| crystal | symmetry | method | remark | result |
|---|---|---|---|---|
| monoclinic Zn<sub>4</sub>Pt<sub>2</sub>Y<sub>3</sub> | C2/m | DFT-r2SCAN | - | resistivity times mean free path along worst axis 18.1 ×10⁻¹⁶ Ω m² |
| rhombohedral Cr<sub>7</sub>Ba<sub>2</sub>O<sub>14</sub> | R-3m | r2SCAN+U | - | nearest neighbours (Cr–O) 1.75 Å; nearest neighbours (Ba–O) 2.83 Å |
| K2Mn(SeO4)2·2H2O | P-1 | r2SCAN+U | - | magnetic moment 0.00 μB per atom |
| tetragonal SnZn<sub>2</sub>AuSr | I4mm | DFT-r2SCAN | - | interband ε2 (0.5 eV) 15; interband ε2 (0.75 eV) 15; interband ε2 (1 eV) 16; interband ε2 (1.25 eV) 15; interband ε2 (1.5 eV) 22; interband ε2 (2 eV) 23 |
| cubic In<sub>2</sub>ScCa | Fm-3m | DFT-r2SCAN | - | permittivity at 633 nm (ε1) 6.7; permittivity at 633 nm (ε2) 21 |
| rhombohedral Pd<sub>2</sub>Co<sub>3</sub>AgSe<sub>8</sub> | R3m | DFT-r2SCAN | metallic, and in good metals electrons carry most of the heat | bulk over shear modulus 3.78; longitudinal sound speed 4.30 km/s; transverse sound speed 1.90 km/s; mean sound speed 2.15 km/s; Debye temperature 238 K; minimum lattice thermal conductivity 0.63 W/(m K) |
| rhombohedral Y<sub>4</sub>EuS<sub>5</sub> | R-3m | DFT-r2SCAN | - | volume 21.8 Å³ per atom |
| orthorhombic CuCaGe<sub>2</sub> | Cmcm | DFT-r2SCAN | - | interband ε2 (3 eV) 14; interband ε2 (5 eV) 7.9 |